Computed values

Q: What does rev-vdW-DF2 give for scandium polonide [P6$_3$/mmc]?
A: The formation energy from the elements is -0.70 eV/atom.

Q: What does PBEsol give for chalcostibite copper antimony disulphide (uniaxial ε_[010] = -3.6%, ε$_⊥$ = 0)?
A: The m$_e$* is 0.89 m₀.

Q: What does TASK give for Ca2MnO4 [I4/mmm] (remark: not the ground state)?
A: The net magnetization is 0.43 μB per atom.

Q: What does r²SCAN give for Zr$_2$Co$_3$NiSi$_4$ [C222] (remark: doubtful: it includes the strain energy of another functional's geometry)?
A: The formation energy from the elements is -0.78 eV/atom.

Q: What does HSE06 give for In3Al2P3Sb2 [Imm2] (+1% uniaxial strain along [100])?
A: The calculated energy gap is 1.11 eV.

Task: estimate the MACE-MPA-0 (machine-learned potential) result for PdZrMoSe$_6$ [P3m1] (remark: doubtful: it includes the strain energy of another functional's geometry).
Answer: formation energy from the elements -0.61 eV/atom

Q: What does HSE06 give for TaPd$_9$Ga$_2$ [I4/mmm] (ordered I4/mmm structure with 67% unlike-atom pairs) (remark: doubtful: it includes the strain energy of another functional's geometry)?
A: The formation energy from the elements is -0.65 eV/atom.

Task: estimate the LDA result for AuAlS2 [R3m].
Answer: optical extinction coefficient at a wavelength of 193 nm 2.295

Task: estimate the HSE06 result for GdAlH6 [R-3m].
Answer: maximum local spin moment 6.857 μ_B

Q: What does r²SCAN+D3(BJ) give for C$_{10}$H$_{10}$I$_4$N$_2$Zn [P2$_1$/c]?
A: The cell volume per atom is 15.8 Å³ per atom.

Q: What does HSE06 give for InGaAlSb$_3$ [I4mm]?
A: The calculated energy gap is 0.00 eV.

Task: estimate the r²SCAN result for WPt4 [I4/m].
Answer: cell volume per atom 15.3 Å³ per atom

Task: estimate the PET-OMAD-S (machine-learned potential) result for Hg4Ag3 [I4/mmm].
Answer: lowest zone-center optical phonon frequency (negative if imaginary) 10.53 cm^-1

Q: What does PBEsol give for VCrP8 [C2] (on the lattice of TiCrP8)?
A: The net magnetization is 0.01 μB per atom.

Q: What does PBEsol give for MgAgP [P4/nmm]?
A: The C44 is 39.05 GPa, the Voigt-Reuss-Hill Poisson ratio ν$_{VRH}$ is 0.320, the polycrystalline longitudinal sound velocity is 5.105 km/s, the polycrystalline transverse sound velocity is 2.626 km/s and the Debye temperature derived from elastic moduli is 338.6 K.

In experiments on CoSe2 (pyrite, Pa-3) at ambient pressure, the band gap is 0 eV (a metal, no gap).
Q: What does WC give for CoSe2 [C2/m] (at 9 GPa)?
A: The calculated energy gap is 0.00 eV.

Task: estimate the PBEsol+DMFT result for Y2CoMnCSi2 [Cm] (-3% uniaxial strain along [001]).
Answer: largest screened d-shell local moment in the paramagnetic phase 0.214 μ_B, largest instantaneous d-electron local moment 1.884 μ_B and mass enhancement m*/m 1.183

Task: estimate the HISS result for α-ThSi2-type calcium disilicide.
Answer: electronic DOS in a window of about ±0.2 eV centered on the Fermi energy 0.208 states/eV per atom

Q: What does PET-OMat-S (machine-learned potential) give for kesterite-type ZnCu$_2$GeSe$_4$?
A: The bulk modulus B$_0$ is 61 GPa.

Task: estimate the HSE06 result for Mg$_4$PdAu$_2$ [R-3m].
Answer: formation energy from the elements -0.63 eV/atom

Q: What does PBEsol give for MnPbTeO$_6$ [P312] (remark: not the ground state)?
A: The m$_e$* is 0.75 m₀.

Q: What does r²SCAN+SOC give for TiMoInC [P6$_3$mc]?
A: The electronic DOS in a window of about ±0.2 eV centered on the Fermi energy is 0.396 states/eV per atom.

Task: estimate the HSE06 result for W2Ru7Co3 [Pm].
Answer: electronic DOS in a window of about ±0.4 eV centered on the Fermi energy 0.543 states/eV per atom

Q: What does LDA give for C$_{22}$H$_{14}$N$_2$O$_2$S [C2/c] (under biaxial strain of -0.8% in the (100) plane)?
A: The calculated minimum direct band gap is 1.626 eV.